Calculated properties

An O atom (bonded to 1 In and 2 Ga; 2.80 Å from the defect) at an O vacancy holding one H (charge -1; as H on metal; the missing O was bonded to 1 In, 1 Ga and 1 Zn; nearest metals Ga at 2.0 Å, In at 2.1 Å, Zn at 2.4 Å, In at 3.2 Å and Zn at 3.5 Å) in a-InGaZnO (In:Ga:Zn = 1:1:4) was studied in HSE06 on r2SCAN geometries (remark: such values missed their lab check; a learned potential made the glass; it may ionize in a larger cell; metals trap two of the electrons, and in HSE06 such forms are almost never as stable as charge +1), where its ¹⁷O NMR quadrupolar coupling parameter C_Q equals 5.69 MHz.